DFT results

The (010) surface plane of Ti3C2O (space group No. 12) (slab thickness = 4.5 Å) was studied in HISS, where its work function equals 3.23 eV.
Within DFT (PBEsol), the (11-20) surface plane of SnHgYb (space group No. 186) (slab thickness = 7.2 Å) is found to have a work function of 4.06 eV.
Within mBEEF, the (100) surface of CaNi2Ga2 (space group P4/nmm) (8.2 Å film) is found to have a work function of 3.98 eV.
The (100) surface plane of Ir8Ta (space group No. 139) (slab thickness = 8.2 Å) was studied in MS-PBEl, where its work function equals 4.75 eV.
The (101) surface plane of RhNb (space group No. 123) (slab thickness = 4.6 Å) was studied in DFT-LDA (remark: doubtful: the cells may differ in a second way, such as a distortion that only some of them made, so their differences needn't come from the stated change), where its work function equals 4.92 eV.
Within DFT-LDA, a (001) film of Zr3Se4 (about 12 Å thick, with Te for the outermost Se) is found to have a work function of 4.79 eV.
Within HSE06 hybrid DFT, the (010) surface of Ag2Nb3Se6Te (space group Amm2) (5.1 Å film) is found to have a work function of 5.11 eV.
The (100) surface of La2Ni2In (space group P4/mbm) (7.5 Å film) was studied in r2SCAN meta-GGA, where its work function equals 2.57 eV.
Within r2SCAN meta-GGA, the (110) surface plane of Zn2Ni3W (space group No. 123) (slab thickness = 7.5 Å) is found to have a work function of 4.66 eV.
The (100) surface plane of MoZrN (space group No. 129) (slab thickness = 4.8 Å) was studied in SCAN+rVV10, where its work function equals 3.58 eV.
The (10-10) surface plane of Al3RuNb2 (space group No. 194) (slab thickness = 8.9 Å) was studied in DFT (PBEsol), where its work function equals 4.05 eV.
The (10-11) surface of Pt2Sn3 (space group R-3c) (8.3 Å film) was studied in SG4, where its work function equals 4.27 eV.
Within DFT (PBEsol), the (010) surface plane of Mo3V (space group No. 71) (slab thickness = 4.4 Å) is found to have a work function of 4.53 eV.
Within DFT-LDA, the (100) surface plane of NiLaGe3 (space group No. 107) (slab thickness = 6.6 Å) is found to have a work function of 4.14 eV.
The (110) surface plane of Cr4W3V (space group No. 123) (slab thickness = 10.5 Å) was studied in BEEF-vdW, where its work function equals 4.93 eV.
The (001) surface plane of RhAs2 (rhodium diarsenide) (space group No. 14) (slab thickness = 5.6 Å) was studied in vdW-DF-cx, where its work function equals 4.84 eV.
The (001) surface plane of NiGe (nickel monogermanide) (space group No. 129) (slab thickness = 4.8 Å) was studied in r²SCAN+rVV10 (remark: doubtful: the k-mesh, or the interpolation on it, may be too coarse), where its work function equals 4.69 eV.
The (10-10) surface plane of Al3Pd2PtZr3 (space group No. 189) (slab thickness = 6.0 Å) was studied in WC, where its work function equals 3.11 eV.
Within DFT (PBEsol), a (110)-oriented slab of Al3Pt2Rh (≈8 Å thick, Al → Cu substitution at the outermost Al sites) is found to have a work function of 4.92 eV.
The (110) surface plane of FeRu2Nb (space group No. 123) (slab thickness = 8.8 Å) was studied in mBEEF, where its work function equals 4.68 eV.
Within DFT (PBEsol), the (001) surface plane of Ni5Pt6Mn (space group No. 10) (slab thickness = 6.5 Å) is found to have a work function of 5.42 eV.
Within DFT (PBEsol), the (11-20) surface plane of Al2Sc (space group No. 191) (slab thickness = 8.9 Å) is found to have a work function of 4.21 eV.
The (10-10) surface plane of Sc3AsS2 (space group No. 164) (slab thickness = 6.4 Å) was studied in v2-sregTM, where its work function equals 3.80 eV.
Within SCAN+rVV10, the (101) surface plane of Zn4Pt5Mg (space group No. 123) (slab thickness = 8.5 Å) is found to have a work function of 4.42 eV.
Within vdW-DF2, the (101) surface plane of AlNb4B (space group No. 124) (slab thickness = 5.8 Å) is found to have a work function of 4.13 eV.
The (10-11) surface of Ta6V7 (space group R-3m) (12.8 Å film) was studied in DFT (PBEsol), where its work function equals 4.11 eV.
Within DFT (PBEsol), a (110)-oriented slab of Cr3W (≈8 Å thick, Cr → Mo substitution at the outermost Cr sites) is found to have a work function of 5.03 eV.
Within r2SCAN meta-GGA, a (010)-oriented slab of Ag3O4 (trisilver tetroxide) (thickness t ≈ 9 Å) is found to have a work function of 6.22 eV.
The (100) surface of ScZrSe (space group P4/nmm) (11.3 Å film) was studied in DFT (PBEsol), where its work function equals 3.40 eV.
Within HSE06 hybrid DFT, the (11-20) surface plane of Ga3PdSr2 (space group No. 187) (slab thickness = 6.5 Å) (remark: doubtful) is found to have a work function of 3.47 eV.
The (111) surface plane of Rh6Mn2B (space group No. 225) (slab thickness = 13.4 Å) was studied in r2SCAN meta-GGA, where its work function equals 4.74 eV.
A Sn dopant on a Sb site (Sn(Sb)) (site 1 of 4) in a sheet of Sb4Se3Te3 (Sn doping level: 25%) was studied in WC (remark: doubtful), where its work function equals 5.04 eV.